First-principles data

| formula | case | method | remark | result |
|---|---|---|---|---|
| a-SiO2 at 4.1 OH nm⁻² with surface-bound O-Co(CO)2* from the CpCo(CO)2 + O-H* ligand-exchange step with cyclopentadiene elimination | reaction Co(CO)2* + H2 → Co(CO)(H2)* + CO, 1.45 nm² cell, gas at 10 Pa | transition-state theory on rev-vdW-DF2//r2SCAN+rVV10 | not checked against measurements; a lower path may exist; no saddle was found; one patch of a glass that a learned potential made; the precursor's own reaction is doubtful; the slab has a lower form | log10 of the net rate per site in s⁻¹ at 150 °C, ignoring competing reactions -11.6; log10 of the net rate per site in s⁻¹ at 250 °C, ignoring competing reactions -8.4; log10 of the net rate per site in s⁻¹ at 350 °C, ignoring competing reactions -6.3; log10 of the net rate per site in s⁻¹ at 450 °C, ignoring competing reactions -4.8 |
| amorphous HfO2 surface with 6.7 F atoms per nm² | reaction [C4H9S]* + MoO2Cl2 → Cl* + [C4H9S]MoO2Cl at a full inhibitor layer of butanethiol (bound by BuSH + F* → C4H9S* + HF; 4.2 per nm²), 1.19 nm² cell, gas at 10 Pa | transition-state theory on r2SCAN+rVV10 | not checked against measurements; an unconfirmed saddle; one patch of a glass that a learned potential made; the slab has a lower form; with estimated vibrations | log10 of the net rate per site in s⁻¹ at 250 °C, ignoring competing reactions 3.1; log10 of the net rate per site in s⁻¹ at 400 °C, ignoring competing reactions 3.2; log10 of the net rate per site in s⁻¹ at 550 °C, ignoring competing reactions 2.6 |
| clean (100)-oriented TiN surface | reaction [C5HF6O2]* + MoO2Cl2 → Cl* + [C5HF6O2]MoO2Cl* at a full inhibitor layer of hexafluoroacetylacetone (enol) (bound by Hhfac → C5HO2F6* + ½ H2; 2.8 per nm²), less one molecule per cell,, 1.78 nm² cell, gas at 10 Pa | transition-state theory on optB88-vdW//r2SCAN+rVV10 | not checked against measurements; from a constrained structure, not a true saddle; in the adsorbed product the ligand only bridges to the surface; its electronic state is in doubt; no saddle was found; other bonds change too; with estimated vibrations | log10 of the net rate per site in s⁻¹ at 250 °C, ignoring competing reactions 4.2; log10 of the net rate per site in s⁻¹ at 400 °C, ignoring competing reactions 4.2; log10 of the net rate per site in s⁻¹ at 550 °C, ignoring competing reactions 4.1 |
| bare W(110) surface | reaction MoO2Br2 → MoO2Br* + Br* at a full inhibitor layer of (dimethylamino)trimethylsilane (bound by SiMe3(NMe2) → SiC5H14N* + ½ H2; 2.0 per nm²), 1.48 nm² cell, gas at 10 Pa | transition-state theory on r2SCAN+rVV10 | not checked against measurements; a higher saddle may lie on the way; the product can fall back, so it assumes a further step that takes 1 s; with estimated vibrations | log10 of the net rate per site in s⁻¹ at 250 °C, ignoring competing reactions -2.7; log10 of the net rate per site in s⁻¹ at 400 °C, ignoring competing reactions -1.9; log10 of the net rate per site in s⁻¹ at 550 °C, ignoring competing reactions -1.4 |
| bare Cu(111) surface | reaction [C4H9S]* + Ta(NtBu)(NMe2)3 → NMe2* + [C4H9S]Ta(NtBu)(NMe2)2 (Ta(NtBu)(NMe2)3 = (tert-butylimido)tris(dimethylamido)tantalum) at a full inhibitor layer of butanethiol (bound by BuSH → C4H9S* + ½ H2; 6.1 per nm²), 1.48 nm² cell, gas at 10 Pa | transition-state theory on rev-vdW-DF2//r2SCAN+rVV10 | not checked against measurements; a surface atom is drawn up, over an unknown barrier; an inhibitor lifts off the surface, over an unknown barrier; from a constrained structure, not a true saddle; the final products' energy is unknown; with estimated vibrations | log10 of the net rate per site in s⁻¹ at 150 °C, ignoring competing reactions -35.0; log10 of the net rate per site in s⁻¹ at 250 °C, ignoring competing reactions -29.3; log10 of the net rate per site in s⁻¹ at 350 °C, ignoring competing reactions -25.5 |
| bare Ru(0001) surface | reaction [C6H17N2Si]* + HfCpCl3 → Cl* + [C6H17N2Si]Hf(C5H5)Cl2* (HfCpCl3 = trichloro(cyclopentadienyl)hafnium) at a full inhibitor layer of bis(dimethylamino)dimethylsilane (bound by SiMe2(NMe2)2 → SiC6H17N2* + ½ H2; 1.9 per nm²), 1.57 nm² cell, gas at 10 Pa | transition-state theory on rev-vdW-DF2//r2SCAN+rVV10 | not checked against measurements; from a constrained structure, not a true saddle; the product can fall back, so it assumes a further step that takes 1 s; with estimated vibrations | log10 of the net rate per site in s⁻¹ at 150 °C, ignoring competing reactions -12.7 |
| bare Mo(110) surface | reaction C9H13O3Si* + H2 → SiPh(OMe)3 + H* at a full inhibitor layer of trimethoxy(phenyl)silane (bound by SiPh(OMe)3 → SiC9H13O3* + ½ H2; 1.3 per nm²), 1.54 nm² cell, gas at 10 Pa | transition-state theory on r2SCAN+rVV10 | this method missed its lab check on layers' densities and losses; a barrierless path may exist; the loss may only thin the layer | log10 of the net rate per site in s⁻¹ at 150 °C, ignoring competing reactions -37.4; log10 of the net rate per site in s⁻¹ at 250 °C, ignoring competing reactions -25.9; log10 of the net rate per site in s⁻¹ at 350 °C, ignoring competing reactions -18.1; log10 of the net rate per site in s⁻¹ at 450 °C, ignoring competing reactions -12.6 |